Pt5Te4 (space group P21/c) | r2SCAN | ρ_calc 12.55 g cm⁻³ | energy relative to the most stable decomposition products 4 meV atom⁻¹ | cohesive energy E_c 4.50 eV atom⁻¹ | electronic DOS g(E_F) 0.33 per eV per atom
AlSe (aluminum selenide) (space group #194) | r²SCAN+rVV10 | ρ_calc 3.51 g cm⁻³ | energy relative to the most stable decomposition products 11 meV atom⁻¹ | cohesive energy E_c 4.04 eV atom⁻¹